Calculated properties

gaseous P(NH2)2, name: diamidophosphorus by ωB97M-V//ωB97X-D3(BJ) (remark: not checked against measurements) => vertical ionization energy 6.68 eV, adiabatic ionization energy 5.92 eV, adiabatic electron affinity 0.32 eV, anion vertical detachment energy 0.76 eV
gaseous Ta(NMe2)5, name: pentakis(dimethylamido)tantalum (PDMAT) by B2GP-PLYP-D3(BJ)//ωB97X-D3(BJ) (remark: not checked against measurements) => vertical ionization energy 7.03 eV, adiabatic ionization energy 6.17 eV